1. orthorhombic Ti2TaSi6 [C222, orthorhombic]: r2SCAN mean density of states in a window of roughly ±0.4 eV centred on EF 0.287 states/eV per atom, Hill-averaged shear modulus GH 145.1 GPa, isotropic Young's modulus in the Voigt–Reuss–Hill (VRH) scheme 337.4 GPa, ν_VRH 0.163, aggregate compressional wave velocity VP 7.866 km/s, transverse wave speed cT in a polycrystalline solid 4.994 km/s
2. IrNiSe4 [C2/m], Cl substituting for Se (next to 2 Ir and 1 Ni), 1 in 24: r2SCAN+rVV10 mean density of states in a window of roughly ±0.4 eV centred on EF 0.397 states/eV per atom
3. cubic Rh3Pt [Pm-3m, cubic], neutral interstitial N, supercell size: 32 atoms: r2SCAN mean density of states in a window of roughly ±0.4 eV centred on EF 1.439 states/eV per atom
4. triclinic La4InCl5 [P-1, triclinic], neutral Cl interstitial, supercell size: 30 atoms: LDA mean density of states in a window of roughly ±0.4 eV centred on EF 0.422 states/eV per atom
5. hexagonal ordered Hf1.5Zr0.5NbN3 [P-6m2, hexagonal], neutral Hf vacancy (site 1 of 2), supercell size: 48 atoms: HSE06 mean density of states in a window of roughly ±0.4 eV centred on EF 0.215 states/eV per atom
6. orthorhombic TiMoPd6 [Pmm2, orthorhombic]: r2SCAN mean density of states in a window of roughly ±0.4 eV centred on EF 0.638 states/eV per atom
7. monoclinic Mn2Ni3 [C2/m, monoclinic]: PBEsol mean density of states in a window of roughly ±0.4 eV centred on EF 1.522 states/eV per atom, degree of spin polarisation around EF -20.94 %, largest atomic spin magnetic moment 0.532 μ_B
8. AlB2-type vanadium diboride [P6/mmm, hexagonal], Te substitutional on B, 3.12% Te doping: r2SCAN+rVV10 mean density of states in a window of roughly ±0.4 eV centred on EF 0.457 states/eV per atom